Calculated properties

With DFT-PBEsol, we obtain for HfN3Zr2 [No. 139] (+1.6% uniaxial strain along [001]) a density of states within about 0.2 eV of the Fermi energy of 0.314 states/eV per atom, an energy relative to the unstrained structure of 4.816 meV atom⁻¹ and an applied uniaxial stress (σ > 0 for tension) of 8.185 GPa.
With DFT-PBEsol, we obtain for FeSi-type RuSi (+0.75% biaxial strain in the (001) plane) a lowest zone-centre optic mode frequency (negative when imaginary) of 161.3 1/cm.
Calculations on CdMg2Te4Zn [No. 6] with DFT-PBE yield a hole effective mass mh* harmonically averaged over directions of 0.315 m_e, a modulus of rigidity (Hill average) of 13.99 GPa and a Hill Young's modulus EH of 37.15 GPa.
Calculations on AuInS2 [No. 156] with DFT-PBE yield a cell volume per atom of 26 Å³/atom.
With DFT-r2SCAN, we obtain for Ca3O7V2 [No. 36] a total magnetic moment per atom of 0.0 μB/atom.
Calculations on GaIn3SSe3 [No. 156] (at 1 GPa) with r²SCAN+D3(BJ) (remark: without LO-TO splitting) yield a highest phonon wavenumber at q = 0 (without LO–TO splitting) of 285 1/cm.
With DFT (LDA), we obtain for Ge7SiSn4 [No. 156] a density of states within about 0.4 eV of the Fermi energy of 0.144 states/eV per atom.
With DFT-PBEsol, we obtain for Cd2Sb2Sr [No. 164] (on the lattice of BaCd2Sb2) (remark: doubtful) a density of states within about 0.2 eV of the Fermi energy of 0.041 states/eV per atom.